Q: What does DFT (PBE) give for ferroelectric LiTaO3 (R3c) (+3.6% biaxial strain in the (0001) plane)?
A: The E(ε) − E(0) is 17.10 meV/atom and the mean in-plane stress (negative in compression) is 6.814 GPa.

Q: What does DFT (r2SCAN) give for trigonal Mg₄GeSiO₈ (P3m1, trigonal) (on the lattice of Mg4SnSiO8)?
A: The hole effective mass (harmonic mean over directions) is 4.283 m₀.

Task: estimate the GFN1-xTB (tight binding) result for WMo3S8 (Imm2) (+1% biaxial strain in the (010) plane, other dimensions held) (remark: doubtful: it relaxed to a cell whose proportions differ from the given one's by over 8%).
Answer: conduction-band effective mass 0.80 m₀

Q: What does DFT (PBE) give for orthorhombic Rb₂SnO₂ (P2₁2₁2₁, orthorhombic) (-0.5% biaxial strain in the (001) plane) (remark: without LO-TO splitting)?
A: The ω_max(Γ) is 571 1/cm.

Task: estimate the PET-MAD-S 1.6 (machine-learned potential) result for WSi3C4 (P3m1).
Answer: cell volume per atom 10.9 Å³/atom

Q: What does DFT (PBEsol) give for hexagonal YLiSi (P6̄2m, hexagonal) (-3.6% biaxial strain in the (0001) plane)?
A: The strain along the (0001) plane normal is 2.320 %.

Task: estimate the PBE+D3(BJ) result for a 2D sheet of GaN.
Answer: calculated smallest direct gap 2.398 eV

Q: What does PBEsol+D3 give for orthorhombic CaCO₃ (Pnma, orthorhombic) (remark: doubtful)?
A: The hole effective mass (harmonic mean over directions) is 2.696 m₀.

Task: estimate the DFT (PBE) result for orthorhombic WV₃O₈ (Pmmm, orthorhombic).
Answer: net spin moment 0.35 μB/atom

Q: What does B3LYP give for Al2NP (P3m1) (-4.5% biaxial strain in the (0001) plane, other dimensions held)?
A: The calculated smallest direct gap is 0.378 eV.

Task: estimate the DFT (PBE) result for rhombohedral ZnTlAlO₄ (R3m, rhombohedral).
Answer: elastic stiffness constant C33 244.5 GPa, elastic stiffness constant C44 49.77 GPa, Poisson's ratio (Hill) 0.348, speed of sound (longitudinal, polycrystalline) 5.539 km s⁻¹, transverse sound velocity vt of the polycrystalline aggregate 2.674 km s⁻¹ and Debye temperature derived from elastic moduli 388.8 K

Task: estimate the DFT (r2SCAN) result for cubic Sr₂SnFeO₆ (Fm3̄m, cubic).
Answer: formation energy -2.34 eV atom⁻¹

Task: estimate the DFT (PBEsol) result for trigonal Mg₂ZnO₃ (P3̄m1, trigonal) (+2.4% biaxial strain in the (0001) plane).
Answer: E(ε) − E(0) 11.89 meV/atom and mean in-plane stress (negative in compression) 8.069 GPa

Task: estimate the PBE+D3(BJ) result for WReSe4 (P-6m2) (at 1 GPa).
Answer: change in cell volume -2.248 %

Task: estimate the DFT (PBEsol) result for trigonal Be₃ZnS₂Se₂ (P3m1, trigonal).
Answer: hole effective mass (harmonic mean over directions) 0.498 m₀

Q: What does PET-OMat-S+D3(BJ) (machine-learned potential) give for tetragonal K₄OI₂ (I4/mmm, tetragonal) (-2% biaxial strain in the (100) plane)?
A: The cell volume per atom is 33.1 Å³/atom.